Simulation summary

* monoclinic O2Zr (space group P2_1/c), substitutional iridium on the zirconium site, charge +1, spin 1, about C1 symmetry, nucleus: Zr with 7 O at 2.04 to 2.27 Å, 3.21 Å from the atom with the most spin: DFT-HSE06 (remark: hardly checked against measurements for such a metal; the ground state is unsure; the isotropic part lacks core polarization) axial ⁹¹Zr hyperfine coupling b (A∥ = a + 2b) -1.43 MHz
* ordered Hf0.5Zr0.5O2 (space group Pc), complex formed by substitutional titanium on the hafnium site and substitutional yttrium on the hafnium site, polar orthorhombic phase, Hf and Zr in alternate (001) planes, charge 0, spin 1/2, about C1 symmetry, nucleus: Zr with 7 O at 2.03 to 2.29 Å, 2.27 Å from the atom with the most spin: DFT-HSE06 (remark: hardly checked against measurements for such a metal; a lower, rearranged state exists; the isotropic part lacks core polarization) axial ⁹¹Zr hyperfine coupling b (A∥ = a + 2b) -0.51 MHz